Calculated properties

| Compound | Symmetry | Functional | Incompressibility [GPa] |
|---|---|---|---|
| BaMgAl3 | I-4m2, no. 119 | PBEsol | 49 |
| MgTi3N | Pm-3m | r2SCAN | 149 |
| Ti3AuN | Pm-3m, no. 221 | PBEsol | 198 |
| PdInSb | P4/nmm, no. 129 | MACE-MPA-0 (machine-learned potential) | 67 |
| ordered InP0.8As0.2 | Imm2, no. 44 | PET-OMat-S+D3(BJ) (machine-learned potential) | 62 |
| Y4MgAg | P4/mmm, no. 123 | MACE-MPA-0 (machine-learned potential) | 40 |
| SrAg2Y | Fm-3m, no. 225 | PET-OMat-S (machine-learned potential) | 44 |
| Mg4SnGe3N8 | P1, no. 1 | PBEsol | 146 |
| HfVTi2N4 | Pmm2, no. 25 | PBEsol | 296 |
| ordered Si0.1Ge0.9 | Cm, no. 8 | MACE-MPA-0 (machine-learned potential) | 75 |
| Ti2MoAl2 | C2/m | PBEsol | 138 |
| ScCu4Al | F-43m, no. 216 | HSE06 | 118 |